Calculations on BeZn3Se4 (P3m1, trigonal) with PET-OMAD-S+D3(BJ) (machine-learned potential) yield a formation energy of -0.61 eV per atom.
With LDA, we obtain for tetragonal SrZrO3 (I4/mcm) (remark: doubtful: it includes the strain energy of another functional's geometry) a formation energy of -3.70 eV per atom. As measured, SrZrO3 (Pnma) has a formation enthalpy of -1767.3 kJ/mol (298 K).
Calculations on Pt4AuCu (P4/mmm, tetragonal) with rev-vdW-DF2 (remark: doubtful: it includes the strain energy of another functional's geometry) yield a formation energy of -0.02 eV per atom.
With PET-OMat-S (machine-learned potential), we obtain for La2PtGa (P4/mmm, tetragonal) a formation energy of -0.81 eV per atom.